DFT results

MgAuZn2 in I-4m2
functional: WC
calculated Eg: 0.00 eV

Rh3P3I5Cl in P31m
functional: DFT (LDA)
E_form: -0.61 eV per atom

Ti2MoAl in Fm-3m
functional: DFT (LDA)
near-Fermi-level density of states (DOS, window half-width ≈ 0.2 eV): 0.705 states/eV per atom
avg. Fermi velocity vF: 3.218 10⁵ m/s

cubic HfPdAgCd in F-43m
functional: DFT-PBEsol
elastic stiffness c44: 69.90 GPa
Poisson's ratio from the Hill-averaged bulk and shear moduli: 0.385

rhombohedral Cd2Zn2S3Se in R3m
functional: DFT-PBEsol
volume: 22.7 Å3/atom

LiAlI4 in I-4
functional: N12
remark: doubtful: it relaxed to a cell whose proportions differ from the given one's by over 8%
conduction-band effective mass: 0.64 m₀

cubic Ca6ZrS8 in Fm-3m
functional: MS-B86bl
hole effective mass (harmonic mean over directions): 0.753 m₀

monoclinic Ge7C in Cm
functional: GFN1-xTB (tight binding)
volume: 21.2 Å3/atom

tetragonal Ti2GeSi3 in P4/mmm
functional: SCAN
calculated Eg: 0.00 eV

V6CoPd in Pm-3
functional: DFT (LDA)
volume: 12.4 Å3/atom

rhombohedral Sr2SCl2 in R-3m
functional: PET-OMAD-S+D3(BJ) (machine-learned potential)
lowest zone-center optical phonon frequency (negative if imaginary): 76.04 cm-1

triclinic NbTe2Br2 in P-1
functional: rVV10
volume: 30.1 Å3/atom